First-principles data

With MS-PBEl, we obtain for LaInGeN₂O₂ [No. 156] a ΔEf of -0.9 eV atom⁻¹.